Calculated properties

According to r²SCAN-D4/SMD//B3LYP-D4, the aqueous cleavage of the Ti-N bond of Ti(OOH)(OH)2-NHTi(OH)3 (a cluster model of titanium nitride in peroxide) by F⁻ (3 additional explicit water molecules, 1 M etchant, pathway in which the metal first binds the incoming group) (remark: this method missed its lab check; the metal has fewer neighbors than in many solids, so may react far more easily than its film; the metal may hold too few waters; ωB97M-V's barriers on metals are below measured ones; forms with a further bridge, which can be much lower, were left out) has a ΔG‡ at 25 °C (maximum rise in G from the reactants or any prior minimum) of 19.8 kJ/mol and a log10(k_Eyring/s⁻¹) per bond at 25 °C with 1 mol/L etchant of 9.3.
According to r²SCAN+rVV10, the reaction O-SiH2I* + OH → O-SiHI* + H2O (hydrogen abstraction by a radical; following O-H* + SiH2I2 → O-SiH2I* + HI; the grafted Si is bonded to one O of the surface) on α-cristobalite SiO2(101) surface with 4.9 single silanol groups/nm² (computational cell spanning 1.63 nm^2) (remark: not checked against measurements) has an energy of reaction ΔE_r (reactants and products both separated) of -1.30 eV, an energy of the separated products relative to the separated reactants for the best site identified of -1.35 eV, a pre-desorption reaction energy E_rxn (vs. separated reactants) of -1.86 eV and a desorption energy of the gas-phase product of 0.55 eV.
At the DFT-r2SCAN level, oxygen hopping between interstitial positions in RuTi in Pm-3m (remark: not checked against measurements) shows an E_m (3D diffusion, without ZPE) of 1.86 eV and a zero-point-corrected energy barrier to three-dimensional migration of 1.85 eV.
According to rev-vdW-DF2//r²SCAN+rVV10, the reaction PH2* → PH* + H* (decomposition of an adsorbed fragment; the group's H moves to a surface C atom that is bonded to its site) at two bonded surface atoms (C-PH2 and bare C) on otherwise H-covered diamond(110) (computational cell spanning 1.07 nm^2) (remark: not checked against measurements) has a reaction energy of -0.70 eV.